r2SCAN meta-GGA predicts that Ti3Tc2Al (space group P-3m1) has a density of 6.71 g/cm³, an energy above competing phases of -23 meV/atom, a cohesive energy of 5.63 eV/atom and a states at Fermi level of 0.58 per eV per atom.

r2SCAN meta-GGA gives the (01-15) surface of BiInTe (space group P-3m1) a surface energy of 0.32 J/m2.

the study of doping limits (r²SCAN, against HSE06's band edges) predicts that Ge2BSb (space group I-42d) has a n-type doping limit below the conduction-band bottom of 0.05 eV, a p-type doping limit above the valence-band top of 0.23 eV and a higher doping limit of 0.23 eV.

HSE06 hybrid DFT gives BaPb2H2(CO3)2 (space group R-3m) a calculated band gap of 4.25 eV.

r2SCAN meta-GGA gives the (110) Fe5Al4Si surface (space group P4/mmm) a surface energy of 1.78 J/m2.

r2SCAN meta-GGA gives Sc2InN (space group P63/mmc) a formation energy of -1.33 eV/atom.

r2SCAN meta-GGA gives the (001) LaV3O9 surface (space group P21/m) an ionization energy of 7.79 eV.

r2SCAN meta-GGA predicts that PbB2Se4 (space group P21/c) has a bulk modulus of 21 GPa.

r2SCAN meta-GGA predicts that zb-CrAs has a density of 4.69 g/cm³, a cohesive energy of 3.18 eV/atom and a states at Fermi level of 0.383 per eV per atom. Experiment gives CrAs (B31 (MnP type), Pnma) a density of 6.81 g/cm³.

r2SCAN meta-GGA gives the (120) Y4Mo4O11 surface (space group Pbam) (remark: may be polar) a surface energy of 1.97 J/m2.

r2SCAN meta-GGA predicts that the (201) AgSbS surface (space group Pnma) has a surface energy of 0.31 J/m2.

r2SCAN meta-GGA gives β-Zr (space group Im-3m) a net magnetic moment of 0.00 μB/atom.

the study of a defect (r²SCAN, against HSE06's band edges) gives H at an interstitial site in Sc3RhO6 (space group R-3) a defect's formation energy in mid-gap, under the growth that favours it of 2.02 eV.

G0W0 from r²SCAN gives Ba5Nb3O12F (space group P63/m) a calculated band gap by G0W0 of 6.76 eV.

r2SCAN meta-GGA gives the (110) Ga7AlO12 surface (space group P-1) a surface energy of 0.71 J/m2.

r²SCAN+rVV10 gives Sc3P2 (space group Pnma) a formation energy of -1.44 eV/atom.